Crystal	System	Theory	Remark	Result
silicon dangling bond with two Si neighbors and one O neighbor, near the interface between Si(001) and HfSiO4	0.6 Å into the Si from interface 2, the lower (001) face of Si against HfSiO4, total charge 0, reaction: Si-F + H2O → Si-OH + HF	r2SCAN+rVV10	one path at one site in one model; not checked against measurements	initial-state energy EIS referenced to the isolated neutral passivated dangling bond and H2O(g) -0.99 eV; energy of the activated complex (ref. charge-neutral passivated site alone and free H2O) 0.96 eV; final-state energy relative to the isolated neutral passivated site and gas-phase H2O -0.06 eV
Si_3≡C• defect near the interface of SiO2 on the polar faces of 4H-SiC	0.8 Å into the 4H-SiC from interface 2, the C face, (000-1), of 4H-SiC against SiO2, total charge 0, reaction: C-H + H2O → C-OH + H2	HSE	one path at one site in one model; not checked against measurements	initial-state energy EIS referenced to the isolated neutral passivated dangling bond and H2O(g) -0.11 eV; final-state energy relative to the isolated neutral passivated site and gas-phase H2O 2.30 eV
near-interface Ga dangling bond backed by three N, SiO2 on the polar faces of Al0.25Ga0.75N	0.6 Å into the Al0.25Ga0.75N from interface 1, the metal face, (0001), of Al0.25Ga0.75N against SiO2, total charge 0, reaction: among the atoms of Ga-H + H2O, a step that breaks Ga-H, Ga-O and O-H and forms Al-O, Ga-O and H-H	HISS	one path at one site in one model; may include a change elsewhere in the stack; not checked against measurements	initial-state energy EIS referenced to the isolated neutral passivated dangling bond and H2O(g) -1.60 eV; final-state energy relative to the isolated neutral passivated site and gas-phase H2O -0.46 eV
near-interface Si dangling bond with one Si–Si and two Si–O back bonds in a stack of SiO2 on Si0.75Ge0.25(110) coherently strained to Si	1.4 Å into the amorphous SiO2 from interface 1, total charge 0, reaction: Si-F + H2O → Si-OH + HF	r2SCAN+rVV10	one path at one site in one model; an end point may not be fully relaxed; the reactants have a lower arrangement; not checked against measurements	initial-state energy EIS referenced to the isolated neutral passivated dangling bond and H2O(g) 0.33 eV